{"formula": "unsupported (001) nanosheet comprising 6 cationic layers of orthorhombic Pca21-HfO2", "case": "polar axis c, 1×2 cell, with 2 × (OH⁻ added on the positive face and H⁺ added on the negative face), doped with 1 Ca for Hf and 1 O vacancy per 52 Å² cell, dopants in the outermost cation layer at the polarization's negative face", "xc": "one-shot HSE06 on r2SCAN+rVV10 orbitals and geometries", "remark": "not checked against measurements", "solution energy (taking up rock-salt CaO and giving off monoclinic HfO2) [eV per Ca]": -1.048}